Computed values

With transition-state theory on rev-vdW-DF2 with r2SCAN+rVV10's prefactor, we obtain for an Ag adatom on bare TiC(100) (remark: the same calculation in r2SCAN+rVV10 missed its lab check on barriers) a jump rate per path along the easiest diffusion direction at 25 °C of 1.3e+08 s⁻¹, a jump rate per path along the easiest diffusion direction at 100 °C of 6.6e+08 s⁻¹, a jump rate per path along the easiest diffusion direction at 250 °C of 4.3e+09 s⁻¹ and a jump rate per path along the easiest diffusion direction at 400 °C of 1.2e+10 s⁻¹.
With transition-state theory on r2SCAN+rVV10, we obtain for an individual Sn atom on the (0001) surface of Ru (remark: this method missed its lab check on barriers; the program warned about an electronic state; only a scale, as the barrier is under 3 kT) a jump rate per path along the easiest diffusion direction at 250 °C of 1.2e+11 s⁻¹ and a jump rate per path along the easiest diffusion direction at 400 °C of 2.2e+11 s⁻¹.